{"formula": "bare Ru(0001) surface relative to amorphous HfO2 with 6.7 OH nm⁻²", "case": "initial uptake of (ethylcyclopentadienyl)(pyrrolyl)ruthenium with no inhibitor, p_precursor = 10 Pa", "xc": "transition-state theory on r2SCAN+rVV10 (no better than guessing on published processes)", "remark": "this method missed its lab check on sticking probabilities; first steps on ideal surfaces, not a film's selectivity; one patch of a glass that a learned potential made; this approach missed its lab check on selectivity; uptake on HfO2 may be too high; uptake on Ru(0001) may be too high", "log10 of the uptake rate on Ru(0001) over that on HfO2 (150 °C)": 0.0, "log10 of the uptake rate on Ru(0001) over that on HfO2 (350 °C)": 5.9}